Computed values

Fr4AmO5 (space group C2) / r2SCAN shifted to the HSE06 gap / RI at 589 nm (along b): 1.92 / refractive index at 589 nm in a direction 65° from the a axis: 2.01 / n (λ = 589 nm, E at 21° to c): 2.07
MnTi3O8 (space group P63mc) / r2SCAN+U shifted to the HSE06 gap / long-wavelength refractive index: 2.36 / electronic dielectric constant: 5.56 / index of refraction n for 589 nm light: 2.48 / static electronic birefringence: 0.106 / refractive-index anisotropy at 589 nm: 0.101 / reciprocal dispersive power: 15
LaPd2Bi2 (space group P21/m) / r2SCAN+rVV10 / ε_2 at 3 eV excluding the intraband (Drude) term: 11 / ε_2 at 5 eV excluding the intraband (Drude) term: 7.9
chalcopyrite silver thioaluminate / r2SCAN meta-GGA / pressure derivative of the band gap: 52.6 meV/GPa / calculated volumetric deformation potential of the energy gap: -3.70 eV / calculated volume deformation potential of the minimum direct band gap: -3.30 eV / bulk modulus B: 70.3 GPa
LaZnAsSe (space group R-3m) / r2SCAN+rVV10 shifted to the HSE06 gap / long-wavelength refractive index: 3.06 / electronic dielectric constant: 9.38 / index of refraction n for 589 nm light: 3.53 / static electronic birefringence: 0.245 / refractive-index anisotropy at 589 nm: 0.271 / direct absorption onset at α = 1 μm⁻¹: 1.67 eV
Cs2CoFeS4 (space group Fddd) / r2SCAN+rVV10 / V/N: 28.3 A^3/atom
Co3Cr3Sb2O16 (space group P1) / r2SCAN+U / saturation magnetisation μ_0M_s: 0.32 T
LaHoS3 (space group P21/m) / HSE06 hybrid DFT (remark: 4f levels left out) / calculated E_gap: 1.49 eV
C2H12N2O16S3U2 (space group P1) / r2SCAN+rVV10 / hole eff. mass (17° from c): 28 m0
Er2CoAl3 (space group P63/mmc) / r2SCAN meta-GGA / Er 5d PDOS per atom integrated over occupied states: 2.2 / Er 5d-band center vs. E_F (occupied states): -2.13 eV / Co 3d PDOS per atom integrated over occupied states: 7.8 / Co 3d-band center vs. E_F (occupied states): -1.79 eV / Al 3p PDOS per atom integrated over occupied states: 2.4 / Al 3p-band center vs. E_F (occupied states): -2.98 eV
C13H10ClFO3S2 (space group P-1) / r2SCAN+rVV10 shifted to the HSE06 gap / n (λ = 589 nm, E at 43° to c): 1.60 / refractive index at 589 nm in a direction 16° from the a axis: 2.08 / index of refraction at 589 nm along a principal axis tilted 47° from b: 2.18
ScFeRu2C (space group P4/mmm) / r2SCAN + spin-orbit coupling / MCA constant: 0.43 MJ/m³ / magneto-crystalline anisotropy energy E_MCA: 0.17 meV per magnetic atom